Simulation summary

[SCAN] HfGe2, (001) surface slab, about 9 Å thick: calculated band gap E_g = 0.0 eV
[PBE0@PBE] MgSiN2 (P3m1), (11-20) surface, 4.7 Å film: conduction band minimum below the vacuum level = 2.9 eV